MACE-MPA-0 (machine-learned potential) gives NbNi8 [I4/mmm] (remark: without LO-TO splitting) an ω_max(Γ) of 261 cm^-1. PET-OMat-S (machine-learned potential) predicts that Ag3Cu2 [R-3m] (remark: without LO-TO splitting) has an ω_max(Γ) of 223 cm^-1. DFT (PBEsol) gives Ag1 Au1 Sc1 [I4mm] (remark: without LO-TO splitting) an ω_max(Γ) of 224 cm^-1. DFT (PBEsol) predicts that Co1 Ti4 [I4/m] (remark: without LO-TO splitting) has an ω_max(Γ) of 290 cm^-1. DFT (PBEsol) gives TeSe5 [C2] (remark: without LO-TO splitting) an ω_max(Γ) of 205 cm^-1. DFT (PBEsol) gives Br2 Cl4 Cs2 V1 [I4/mmm] (remark: without LO-TO splitting) an ω_max(Γ) of 323 cm^-1. EAM (force field) gives Cu4 Pd7 Ti1 [P-3m1] (remark: without LO-TO splitting) an ω_max(Γ) of 263 cm^-1. EAM (force field) gives Co3 Ni1 Pd1 [Cmcm] (remark: without LO-TO splitting) an ω_max(Γ) of 294 cm^-1.